DFT results

S trapped at a vacancy in Ru [P63/mmc] was studied in r²SCAN (remark: not checked against measurements; the small cell strains the interstitial, raising its energy), where its log10 of the vacancies per host atom needed to trap half of the S (100 °C) equals -68.5, its log10 of the vacancies per host atom needed to trap half of the S (400 °C) equals -38.8 and its log10 of the vacancies per host atom needed to trap half of the S (800 °C) equals -25.1.